Task: estimate the LAK on r2SCAN geometries result for an O atom (bonded to 1 In, 1 Ga and 2 Zn; 3.01 Å from the defect) at an O vacancy holding one H (charge +1; as H on metal; the missing O was bonded to 1 Ga and 2 Zn; nearest metals Ga at 1.9 Å, Zn at 2.1 Å, Zn at 2.2 Å, Zn at 3.0 Å and Ga at 3.0 Å) in InGaZnO4 (amorphous, low density, 5.24 g/cm³) (remark: such values missed their lab check; a learned potential made the glass; includes a lasting rearrangement of the glass).
Answer: ¹⁷O quadrupole coupling constant (C_Q) -1.71 MHz

Q: What does HSE06 on r2SCAN geometries give for an O atom (bonded to 2 Ga and 1 Zn; 3.81 Å from the defect) (the lower in coupling of 2 such) at an O vacancy holding one H (charge -1; as H on metal; the missing O was bonded to 3 Ga; nearest metals Ga at 1.4 Å, In at 2.1 Å, Zn at 2.4 Å, Ga at 3.3 Å and Ga at 3.4 Å) in a-InGaZnO (In:Ga:Zn = 1:3:2) (remark: such values missed their lab check; a learned potential made the glass; metals trap two of the electrons, and in HSE06 such forms are almost never as stable as charge +1)?
A: The ¹⁷O quadrupole coupling constant (C_Q) is -6.40 MHz.

Q: What does LAK on r2SCAN geometries give for an O atom (bonded to 2 In and 1 Ga at 1.86 to 2.15 Å) in indium gallium oxide (amorphous, 1 In per 2 Ga) (no defects, quench #2) (remark: such values missed their lab check; a learned potential made the glass)?
A: The ¹⁷O quadrupole coupling constant (C_Q) is 4.04 MHz.

Q: What does LAK on r2SCAN geometries give for an O atom (bonded to 1 In, 1 Ga and 2 Zn; 3.69 Å from the defect) at interstitial H (charge +1; as a hydroxyl; nearest metals Ga at 2.3 Å, Zn at 2.4 Å, Zn at 2.5 Å, Zn at 2.6 Å and In at 3.1 Å) in amorphous In-Ga-Zn oxide (In:Ga:Zn = 1:1:2) (remark: such values missed their lab check; a learned potential made the glass)?
A: The ¹⁷O quadrupole coupling constant (C_Q) is 3.72 MHz.